formula	system	theory	longest C-O bond length within the adsorbate [Å]
Co(acac)2 adsorbed on Co/Si-terminated CoSi(100) precovered with 2.6 N(CH3)2 per nm²	1.56 nm² cell, acac: acetylacetonate	rev-vdW-DF2	1.43